First-principles data

olivine-type LiLuSiO4 by an optimally tuned hybrid with spin-orbit coupling -> calculated band gap 8.24 eV
Ba2ClF3 (P4/nmm) by r2SCAN -> net moment 0.00 μB per atom
Ce2In5Bi (I4/mmm) by r2SCAN -> calculated band gap 0.00 eV
Mn2NiSi6 (Cmmm), no spin by PBE -> density 4.83 g/cm³, cohesive energy 4.74 eV/atom, states at Fermi level 0.37 per eV per atom
Tl3Zn2F7 (R3m) by r2SCAN -> energy of formation -2.19 eV per atom
RbCr(SeO4)2 (P-3) by r2SCAN -> largest atomic moment 2.41 μB, magnetisation 0.00 T, lead of parallel spins over the best other order -1 meV per magnetic atom
defect chalcopyrite ZnGa2Se4 (I-4) by r2SCAN -> net moment 0.00 μB per atom
NpPt15Al4 (P3m1) by r2SCAN -> energy of formation -0.68 eV per atom
EuTaWB6 (Imm2) by r2SCAN (remark: the magnetic order is undecided) -> net moment 0.00 μB per atom
MgSiF6 (P-31c) by G0W0 from r2SCAN -> least direct gap by G0W0 from r2SCAN 13.64 eV, excess of the least direct gap over the band gap by G0W0 from r2SCAN 0.03 eV
Y3CoPd2Sn3 (P-62m) by r2SCAN -> density 7.90 g/cm³, energy above competing phases 25 meV/atom, cohesive energy 4.72 eV/atom, states at Fermi level 0.46 per eV per atom
BeZrN2 (I-42d) by r2SCAN -> energy of formation -1.20 eV per atom
andradite garnet Ca3Fe2Si3O12 by r2SCAN+U -> net moment 0.00 μB per atom
TiTa4N5 (R-3m) by r2SCAN -> volume 10.5 Å³ per atom
perovskite KNiF3 (Pm-3m) by HSE06 -> largest atomic moment 1.75 μB, magnetisation 0.00 T, lead of parallel spins over the best other order -67 meV per magnetic atom [measured: ordered moment = 2.2 μB (cubic, for Ni, 4.2 K)]
AgPbF6 (P-1) by PBE -> largest atomic moment 0.50 μB, magnetisation 0.00 T, lead of parallel spins over the best other order -11 meV per magnetic atom
PbMn2O3(CO3) (R3) by r2SCAN+rVV10 -> energy of formation -1.73 eV per atom
Ca2RhNbO6 (P21/c) by HSE06 -> calculated least direct gap 1.26 eV
InSnBr3 (R3c) by r2SCAN+rVV10 -> volume 33.8 Å³ per atom
TaPdSi (Pnma) by r2SCAN -> density 11.70 g/cm³, energy above competing phases 35 meV/atom, cohesive energy 6.20 eV/atom, states at Fermi level 0.52 per eV per atom
Sr2Co2O5 (Cmmm) by r2SCAN+U -> density 5.46 g/cm³, energy above competing phases 46 meV/atom
FeCr3S6 (R-3) by r2SCAN -> density 3.82 g/cm³, energy above competing phases 43 meV/atom, cohesive energy 4.17 eV/atom
CaCuN (P42/mmc) by PBE -> density 4.20 g/cm³, cohesive energy 4.10 eV/atom
BaTiF6 (R-3m) by G0W0 from r2SCAN -> least direct gap by G0W0 from r2SCAN 8.81 eV, excess of the least direct gap over the band gap by G0W0 from r2SCAN 0.13 eV